DFT results

Compound; Symmetry; Functional; Remark; Result
tetragonal Ba₂Fe₂OSe₂Br₂; #139; PBEsol; doubtful: the cell is unstable against strain in DFT; "second-order elastic constant C11 72.37 GPa; second-order elastic constant C12 77.66 GPa; second-order elastic constant C13 34.59 GPa; second-order elastic constant C33 89.42 GPa; second-order elastic constant C44 27.76 GPa"
rhombohedral Hg₄SrAs₂; #166; PET-MAD-S 1.6 (machine-learned potential); -; "second-order elastic constant C11 48.27 GPa; second-order elastic constant C12 55.61 GPa; second-order elastic constant C13 30.92 GPa; second-order elastic constant C33 59.45 GPa; second-order elastic constant C44 6.26 GPa"
cubic Mo₇Al; #225; PET-OMat-S (machine-learned potential); -; "second-order elastic constant C11 157.1 GPa; second-order elastic constant C12 221.3 GPa; second-order elastic constant C44 49.16 GPa"
cubic FePd; #221; MACE-MPA-0 (machine-learned potential); not the ground state; "second-order elastic constant C11 97.25 GPa; second-order elastic constant C12 172.5 GPa; second-order elastic constant C44 92.27 GPa"